We ran HSE06 (relaxed in HSE06) on interstitial H in amorphous InGaZnO4 (cooled at 270 K/ps) (168-atom sample no. 7, Fermi level at the conduction band minimum, against ½H2) (remark: a learned potential made the glass; not checked against measurements; includes a lasting rearrangement of the glass) and found that its formation energy of the charge -1 defect at its most stable site as an OH group with two electrons trapped alongside is 0.33 eV.